{"formula": "gallium arsenide (GaAs)", "sg": "F-43m", "case": "90-degree Shockley partial, Burgers vector 1/6⟨112⟩, line along ⟨110⟩, glide plane (111), core structure: glide set, with the double-period reconstruction, dipole array with cores 20 Å apart", "xc": "HSE06 on r2SCAN geometries", "remark": "this method missed its lab check", "topmost filled level over both cores, measured from the top of the bulk valence band, at a bulk gap of 1.36 eV [eV]": 0.24, "lowest unoccupied state above the bulk valence band maximum, over both dislocation cores, for a bulk band gap of 1.36 eV [eV]": 1.20}